Calculated properties

PBE gives ilmenite-type O3TiZn a V/N of 10.6 A^3/atom.
PET-MAD-S 1.6 (machine-learned potential) predicts that Zr4C3Si [P63/mmc] has a modulus of rigidity (Hill average) of 106.0 GPa, an isotropic Young's modulus in the Voigt–Reuss–Hill (VRH) scheme of 263.5 GPa, a C11 of 310.5 GPa, a C12 of 109.4 GPa, a C13 of 113.9 GPa and a C33 of 250.5 GPa.
PBE+U gives Ir2O9Sr3V [P63/mmc] a largest local spin magnetic moment μ_spin of 0.410 Bohr magnetons.
PBE predicts that an isolated sheet of CrNbS4 (remark: not the ground state) has an electronic density of states near the Fermi level (within about 0.2 eV) of 0.496 states/eV per atom, a spin polarization near the Fermi level of 38.93 % and a largest local spin magnetic moment μ_spin of 2.393 Bohr magnetons.